First-principles data

We ran G0W0+BSE on CH3F in P21/c (at 4 GPa) and found that its binding energy of the lowest direct exciton is 2.873 eV and its refractive index at 589 nm with excitons is 1.480.
When Ni1 Rh1 Sc1 Sn1 in F-43m is calculated with PET-OMat-S (machine-learned potential), the lowest optical phonon at the zone centre (negative if imaginary) is 98.25 cm⁻¹.
When Ag1 Al1 Ge1 O4 in I-4 ((001) in-plane biaxial strain of -1.2%) is calculated with CHGNet 0.3.0 (machine-learned potential), the volume is 15 Å³ per atom.
When S6 Se2 Sn3 Ti1 in R-3m is calculated with HSEsol, the calculated band gap is 0.9 eV.